Calculated properties

With HSE06 hybrid DFT, we obtain for the F_i-P_Si complex in alpha-quartz silica (charge +1, spin 1/2, about C1 symmetry, nucleus: O with 2 Si at 1.60 to 1.61 Å, 2.58 Å from the atom with the most spin) (remark: HSE06, which gave the structure, may spread the hole too far) a N_p↑ − N_p↓ in the atom's PAW sphere of 0.026 electrons.

With HSE06 hybrid DFT, we obtain for Ta_i in m-hafnia (charge +2, spin 1/2, about C1 symmetry, nucleus: O with 4 Hf at 2.13 to 2.25 Å, 3.37 Å from the atom with the most spin) a N_p↑ − N_p↓ in the atom's PAW sphere of 0.010 electrons.

Calculations on the P_Si-P_Si complex in β-silicon nitride (charge +1, spin 1/2, about C1 symmetry, nucleus: N with 2 P at 1.58 to 2.08 Å and 1 Si at 1.73 Å, 2.08 Å from the atom with the most spin) with HSE06 hybrid DFT (remark: this charge is never the stable one) yield a N_p↑ − N_p↓ in the atom's PAW sphere of 0.112 electrons.